LAK with a full core hole on r2SCAN geometries gives an O atom (neighbours Ga at 1.81 Å (which has 4 O), In at 2.12 Å (6 O), In at 2.15 Å (6 O); 1.58 Å from the defect) at an O vacancy (charge +2; the missing O was bonded to 3 In and 1 Ga; nearest metals In at 2.0 Å, Ga at 2.2 Å, In at 2.4 Å, In at 2.8 Å and Zn at 3.5 Å) in amorphous InGaZnO4 with a low mass density of 4.75 g cm⁻³ (1 eV broadening, energy scale calibrated to ZnO's measured peak) (remark: such values missed their lab check; a learned potential made the glass) an onset of the O K-edge absorption (where the cross-section reaches 0.25 Mb) of 531.52 eV, a centroid of the O K-edge absorption (over 528 to 548 eV) of 538.64 eV, a peak energy of the O K-edge absorption (1st of 3 peaks) of 533.5 eV, a peak energy of the O K-edge absorption (2nd of 3 peaks) of 539.3 eV and a peak energy of the O K-edge absorption (3rd of 3 peaks) of 543.3 eV.